First-principles data

polar orthorhombic HfO₂ containing Zr on 50% of the cation sites in a planar arrangement, adjacent cation planes normal to the b axis being filled in turn, Hf₁₆Zr₁₆O₆₄ periodic cell, no epitaxial constraint, relaxed lattice
functional: HSE
remark: not checked against measurements
mean optical dielectric constant: 4.56